DFT results

Q: What does r2SCAN give for a defect pair of a N-for-O substitution and a Si-for-Hf substitution in m-HfO2 (charge +3, on the O site with 3 Hf at 2.04 to 2.14 Å, atom: Hf with 6 O at 2.02 to 2.20 Å and 1 N at 2.55 Å, 2.2 Å from the defect)?
A: The ground-state q_Bader(Hf) is 2.62 e and the shift in the QTAIM atomic charge of Hf from its value in the defect-free crystal is -0.03 e.